Crystal, Space group, System, Theory, Remark, Lowest zone-center optical phonon frequency (negative if imaginary) [1/cm]
Hf3Si3N8, R3, -, PET-OMat-S (machine-learned potential), -, 85.64
tetragonal BaSr₂SnO, "P4/mmm, no. 123", -, BLYP, -, 50.69
monoclinic Pt₃Ni₅Ge₃Si₅, "Cm, no. 8", -, PET-OMat-S (machine-learned potential), -, 75.16
trigonal Co₃Zn₂Si, "P3̄m1, no. 164", -, PET-OMat-S (machine-learned potential), -, 162.1
rock-salt NiO, -, "+1.6% biaxial strain in the (001) plane, other dimensions held", DFT-r2SCAN, not the ground state, 218.2
cubic NbMo₁₅, "Pm3̄m, no. 221", -, PET-OMAD-S (machine-learned potential), -, 144.6
tetragonal Co₂NbGe₂, "I4/mmm, no. 139", -, DFT-PBEsol, -, 133.0
orthorhombic V₂CoGa, "Immm, no. 71", -, vdW-DF2, -, 144.6